Simulation summary

Within r2SCAN+rVV10, tetragonal Ba$_3$InSe$_4$Cl [I4/mcm] is found to have an elastic constant (C11) of 59.6 GPa, an elastic constant (C12) of 22.7 GPa, an elastic constant (C13) of 28.7 GPa, an elastic constant (C33) of 72.0 GPa, an elastic constant (C44) of 27.0 GPa and an elastic constant (C66) of 22.6 GPa. Co2Ni6Pt [C2/m] was studied in DFT-r2SCAN, where its elastic constant (C11) equals 349 GPa, its elastic constant (C12) equals 187 GPa, its elastic constant (C13) equals 133 GPa, its elastic constant (C22) equals 295 GPa, its elastic constant (C23) equals 188 GPa and its elastic constant (C33) equals 342 GPa.